A nitrogen interstitial in Ta in Im-3m (lowest-energy site, N coordinated by 6 Ta) was studied in r2SCAN, where its nearest N–Ta separation equals 2.03 Å and its shortest distance from N to any Ta site of the undistorted host lattice equals 1.65 Å.